Task: estimate the PET-OMat-S (machine-learned potential) result for Ni3Au2AgGe2 [Amm2, No. 38].
Answer: minimum optical phonon frequency ω_min at the Γ point (imaginary modes negative) 34.03 1/cm

Task: estimate the PBEsol result for Ca3CdO4 [R-3m].
Answer: formation enthalpy -2.6 eV per atom

Task: estimate the r²SCAN result for HfCoSi [R-3m, No. 166] (fixed VCoSi cell).
Answer: electronic DOS in a window of about ±0.2 eV centered on the Fermi energy 0.358 states/eV per atom, Hill shear modulus 93.11 GPa, Young's modulus (Voigt–Reuss–Hill average) 253.9 GPa, c11 420.9 GPa, c12 259.4 GPa and c13 268.8 GPa

Task: estimate the PBEsol result for SrAl2P2 [P6_3/mmc, No. 194].
Answer: bulk modulus B 68 GPa

Q: What does rev-vdW-DF2 give for SiCl4 [I-43m, No. 217] (at 1.5 GPa)?
A: The calculated E_g is 5.3 eV.

Task: estimate the LDA result for TiMoN [I4_1md, No. 109].
Answer: electronic DOS in a window of about ±0.2 eV centered on the Fermi energy 0.748 states/eV per atom

Q: What does evGW@r²SCAN give for In3GaPAs3 [Cm, No. 8] ((001) in-plane biaxial strain of +1%)?
A: The calculated E_g^dir is 0.509 eV.

Q: What does PBEsol give for an isolated sheet of WSSe?
A: The directional harmonic mean hole mass ⟨1/m_h*⟩⁻¹ is 0.459 m₀ and the mean 2D Young's modulus is 137.0 N/m.

Q: What does rev-vdW-DF2 give for W3S2Se2Te2 [P3m1, No. 156]?
A: The electron effective mass m* is 0.60 m₀.

Task: estimate the r²SCAN result for Hf3Pt2NiAl3 [P-62m, No. 189].
Answer: electronic DOS in a window of about ±0.2 eV centered on the Fermi energy 0.253 states/eV per atom

Task: estimate the rVV10 result for C12H8Br2CuN4 [P-1, No. 2].
Answer: formation enthalpy -0.1 eV per atom

Task: estimate the r²SCAN result for Ga6Al2P5Sb3 [R3m, No. 160] (biaxially strained by +1.6% in the (11-20) plane, cell otherwise fixed).
Answer: E_strain 6.042 meV/atom and mean in-plane normal stress in the tension-positive convention 2.582 GPa

Task: estimate the r²SCAN result for Hg5STe4 [Imm2, No. 44] ((010) in-plane biaxial strain of +1%).
Answer: E_strain 1.397 meV/atom and mean in-plane normal stress in the tension-positive convention 0.676 GPa

Task: estimate the HSE12s result for SbN9 [R-3, No. 148] (at 1 GPa).
Answer: strong optical absorption onset E_onset at 10 μm⁻¹ 4.532 eV, reflectivity at 589 nm 14.44 %, n at 589 nm 2.226, extinction coefficient at 589 nm 0.000, n at 193 nm 2.082 and extinction coefficient at 193 nm 1.248

Q: What does SevenNet-0 (machine-learned potential) give for MgSc2GeO6 [P-6m2, No. 187] (remark: without LO-TO splitting)?
A: The highest-frequency Γ mode without LO–TO splitting is 760 1/cm.

Q: What does PBEsol give for MgAu2Ga [Fm-3m, No. 225] (biaxially strained by +2.4% in the (001) plane, cell otherwise fixed) (remark: doubtful)?
A: The E_strain is 10.84 meV/atom.